First-principles data

crystal; system; theory; remark; IR band intensity per simulation cell (electric field along the surface normal) [km/mol]
clean 2×1-reconstructed Si(001) surface; band of the antisymmetric Si-H stretch of SiH3 bonded to Ge (2 modes per cell) at the reacting site after the step SiH4(g) → SiH3* + H* (at neighbouring atoms of two dimers in one row (bare Ge and bare Ge)), A_cell = 2.4 nm²; DFT (PBEsol); "not checked against measurements; the product may have lower forms"; 3.8
Si0.5Ge0.5(100)-(2×1) at 1 ML H coverage (one H on each dimer atom); "band of the Mo-Si stretch of Si bonded to two Ge, Mo and Si (mixed with the motion of the slab's own bonds; one mode per cell) at the reacting site after the step Si-H* + MoO2Cl2 → Si-MoO2Cl* + HCl, A_cell = 1.2 nm²"; r2SCAN+rVV10; "not checked against measurements; this method's intensities are noisy on Si and Ge, and weak ones by twofold or more; one random arrangement of the alloy; the product may have lower forms; less sure, as it couples to atoms that were held"; 0.5